DFT results

Task: estimate the PBEsol ΔSCF on r2SCAN+rVV10 geometries result for an N atom (in H3N2; bonded to 2 H and N, and to W of the surface) of the adsorbed product of the step N2H4 → NHNH2* + H* (N2H4 dissociates at a bond to H) on bare W(110) (coverage 0.88 per nm²) (remark: its lab check passed, but had no case like this; the product may have lower forms).
Answer: N 1s binding energy (referenced to the Fermi level, calibrated to one measured line) 400.67 eV

Q: What does r2SCAN with a full core hole give for an O atom (neighbours Zn at 1.97 Å (which has 4 O), Zn at 1.99 Å (4 O), Zn at 2.01 Å (4 O), Zn at 2.03 Å (4 O)) in amorphous In-Zn mixed oxide with a molar In-to-Zn ratio of 1:5 (defect-free, quenched sample 3, 1 eV broadening, energy scale calibrated to ZnO's measured peak) (remark: such values missed their lab check; a learned potential made the glass)?
A: The onset energy of the oxygen K-edge NEXAFS spectrum at the 0.25 Mb level is 532.10 eV, the normalized first moment of the O K-edge XAS spectrum over 528–548 eV is 538.49 eV, the oxygen K-edge absorption peak energy (1st of 2 peaks) is 534.5 eV and the O K-edge absorption peak energy (2nd of 2 peaks) is 537.8 eV.

Q: What does HISS give for Ga vacancy near the interface of coherently strained Al0.25Ga0.75N on GaN(0001) (1.0 Å into the Al0.25Ga0.75N from interface 2, the N face, (000-1), of GaN against Al0.25Ga0.75N, at a site bonded to 4 N, Fermi level at the VBM of GaN, against α-Ga) (remark: one site in one model; a hybrid's energy for a metal is a doubtful reference; not checked against measurements)?
A: The E^f (q = 0) is 8.14 eV, the E^f (q = -1) is 9.73 eV, the E^f (q = -2) is 11.93 eV and the E^f (q = -3) is 14.54 eV.

Q: What does GGA-PBEsol give for interstitial fluorine in the asymmetric Σ75 52.2° grain boundary (3 -4 0)/(2 -11 10) of body-centred cubic molybdenum (site ranked 117 of 129 from the most stable by a learned potential, 0.67 solute atoms per nm²) (remark: not checked against measurements)?
A: The energy of segregation from the most favorable bulk Mo site (negative for exothermic segregation) is -0.21 eV.

Q: What does r2SCAN+rVV10 give for the reaction Ge2H5* → GeH2* + GeH3* (decomposition of an adsorbed fragment; the group's GeH3 moves to a surface Si atom that is three or more bonds from its site, and its Ge atom bonds to a surface Ge atom that is two bonds from its site) at the two atoms of one dimer (Si-Ge2H5 and Si-H) on Si0.5Ge0.5(001)-(2×1) at the Si in-plane lattice parameter (ε = −2.0%), otherwise clean (2.36 nm² cell) (remark: not checked against measurements; a bare dimer is flat rather than buckled in some state; a state with two lone dangling bonds may have a lower, spin-polarized form; its electronic state is in doubt; one random arrangement of the alloy; other bonds change too; the surface rearranged as it relaxed)?
A: The energy of the products relative to the reactants is -0.07 eV.

Task: estimate the HSE06-D3(BJ)//r2SCAN+rVV10 result for the etch step (*O)2GeF2 + HF(g) + H2O(g) → (*O)GeF3 + *OH + H2O(g) (HF breaking the Ge-O back bond, with H2O as the proton's relay; once the site has reacted with 1 HF; Ge in place of the reacting Si atom) on α-cristobalite SiO2 cut along the (101) plane and hydroxylated to 4.9 Q³ Si–OH groups per nm² (1.63 nm² cell) (remark: not checked against measurements).
Answer: simultaneous adsorption energy of both reactant molecules (below zero when bound) -1.43 eV, energy of reaction for infinitely separated reactants and products -0.24 eV, adsorbed product complex energy with respect to the isolated reactants -0.84 eV and desorption energy of the gas-phase product 0.60 eV

Task: estimate the GGA-PBEsol result for the band of the antisymmetric Ge-H stretch of GeH3 bonded to Ge (2 modes per cell) at the reacting site after the step Ge2H6(g) → Ge2H5* + H* (at the two atoms of one dimer (bare Si and bare Ge)) on Si(001)-(2×1) slab with the remaining surface sites passivated by hydrogen (2.4 nm² cell) (remark: the product may have lower forms).
Answer: intensity-weighted band centre (harmonic) 2088 cm⁻¹

Task: estimate the RPBE//rev-vdW-DF2 result for the reaction Ir(MeCp)(cod)* → Ir(cod)* + (MeCp)* on Ir(111) precovered with 5.6 CO per nm² (1.61 nm² cell, cod: 1,5-cyclooctadiene) (remark: DFT didn't follow the whole path; the reactant is unbound in this method, so this means little).
Answer: intrinsic activation energy of the surface step, from the adsorbed reactant 1.91 eV